Simulation summary

r²SCAN run on B2 caesium iodide, at 8 GPa finished: a-axis lattice constant = 4.172 Å, density = 5.941 g/cm³, average nearest-neighbor distance ⟨d_NN⟩ = 3.613 Å, shortest Cs–neighbor distance in the first coordination shell = 3.613 Å, maximum distance from Cs to its first-shell neighbors = 3.613 Å, volume change = -26.06 % [experiment: CsI (CsCl type (B2), Pm-3m) at ambient pressure: a = 4.56 Å (298 K); CsI (cubic, Pm-3m) at ambient pressure: density 4.51 g/cm³ (298 K)]
PBE+U run on KFeZrF7 (space group Cmcm, No. 63) finished: a-axis lattice constant = 6.656 Å, lattice constant b = 10.99 Å, unit-cell parameter c = 8.278 Å
PBE+D3(BJ) run on Ti2Pt3Se10 (space group P-3m1, No. 164), under biaxial strain of -2.4% in the (0001) plane finished: a-axis lattice constant = 3.588 Å, unit-cell parameter c = 27.22 Å, density = 8.049 g/cm³, average nearest-neighbor distance ⟨d_NN⟩ = 2.520 Å, shortest Se–neighbor distance in the first coordination shell = 2.489 Å, maximum distance from Se to its first-shell neighbors = 2.568 Å
GGA-PBEsol run on PbGeTi2O6 (space group P4/mmm, No. 123) finished: a-axis lattice constant = 3.882 Å, unit-cell parameter c = 7.755 Å, density = 6.699 g/cm³, average nearest-neighbor distance ⟨d_NN⟩ = 2.088 Å, shortest Pb–neighbor distance in the first coordination shell = 2.745 Å, maximum distance from Pb to its first-shell neighbors = 2.792 Å
GGA-PBE run on GeSi2N4 (space group P21/m, No. 11), under biaxial strain of +1.6% in the (001) plane finished: a-axis lattice constant = 7.938 Å, lattice constant b = 3.042 Å, unit-cell parameter c = 7.810 Å, density = 3.771 g/cm³, average nearest-neighbor distance ⟨d_NN⟩ = 1.769 Å, shortest Ge–neighbor distance in the first coordination shell = 1.848 Å
GGA-PBE run on ordered Hf0.25Zr0.5Ti0.25O2 (space group Pm, No. 6) finished: a-axis lattice constant = 5.585 Å, lattice constant b = 3.351 Å, unit-cell parameter c = 6.476 Å, density = 7.382 g/cm³, average nearest-neighbor distance ⟨d_NN⟩ = 2.057 Å, lattice angle β of the conventional cell = 95.12 deg
GGA-PBEsol run on FePtGa2 (space group P4/mmm, No. 123) finished: a-axis lattice constant = 2.976 Å, unit-cell parameter c = 5.872 Å, density = 12.46 g/cm³, average nearest-neighbor distance ⟨d_NN⟩ = 2.525 Å
r²SCAN run on GaAl3O6 (space group Cm) finished: a-axis lattice constant = 11.91 Å, lattice constant b = 2.933 Å, unit-cell parameter c = 5.679 Å, density = 4.260 g/cm³, average nearest-neighbor distance ⟨d_NN⟩ = 1.814 Å, lattice angle β of the conventional cell = 104.2 deg
GGA-PBE run on TiRuIr2O8 (space group Cmm2, No. 35), uniaxial strain ε = +1.6% along [010] finished: a-axis lattice constant = 6.465 Å, lattice constant b = 6.598 Å, unit-cell parameter c = 6.176 Å, density = 8.337 g/cm³, average nearest-neighbor distance ⟨d_NN⟩ = 1.981 Å, shortest O–neighbor distance in the first coordination shell = 1.976 Å
PBE+D3(BJ) run on ordered W0.5Mo0.5SSe (space group P-6m2, No. 187), at 4 GPa finished: a-axis lattice constant = 3.177 Å, unit-cell parameter c = 11.97 Å, density = 7.964 g/cm³, average nearest-neighbor distance ⟨d_NN⟩ = 2.456 Å, shortest Se–neighbor distance in the first coordination shell = 2.512 Å, maximum distance from Se to its first-shell neighbors = 2.512 Å
PBE+U run on Eu2AlTaO6 (space group Fm-3m) finished: a-axis lattice constant = 7.860 Å
PBE+U run on Cs2FeCoF6 (space group P-3m1, No. 164) finished: a-axis lattice constant = 6.456 Å, unit-cell parameter c = 5.311 Å